Simulation summary

1. RbGeVCl6 (P312, #149): HSE06 largest on-site spin moment 1.826 Bohr magnetons